NbPBr (P-6m2) by PBE+D3(BJ) (remark: doubtful) => average DOS within approximately ±0.2 eV of the Fermi level 0.398 states/eV per atom
Y4PO4Cl (C2/m) by SevenNet-0 (machine-learned potential) => ΔHf -2.96 eV per atom
Fe3Pd5 (Pmm2) by PBE => net magnetization 1.31 μB/atom
TaSiC2 (Pm) by PBEsol (remark: doubtful: it includes the strain energy of another functional's geometry) => ΔHf 0.11 eV per atom